formula; case; theory; remark; isotropic hf interaction constant a of ⁶⁹Ga [MHz]; b(⁶⁹Ga) (axial hf term, A∥ = a + 2b) [MHz]
wurtzite GaN; substitutional P on the N site (P_N), charge +1, spin 1/2, about C1 symmetry, nucleus: Ga with 4 N at 1.92 to 1.97 Å, 4.98 Å from the atom with the most spin; r2SCAN on HSE06 geometries; "the isotropic part lacks core polarization; in a test radical the isotropic part was over 25% off the all-electron value"; -25.5; 3.65